AuGeS (Pca2₁) / r2SCAN / field gradient Vzz (Au): 8.87 ×10²¹ V/m² / field gradient's asymmetry (Au): 0.96 / quadrupole coupling size (Au): 117 MHz / highest NQR line (Au): 67.1 MHz
magnesium orthosilicate (Mg₂SiO₄) (P3̄m1), Si antisite on the Mg site (Si_Mg), defect at 3f (0.5, 0, 0.5), synthesis conditions under which it forms most readily / r2SCAN with HSE06 band edges / formation energy with Fermi level in mid gap: 1.19 eV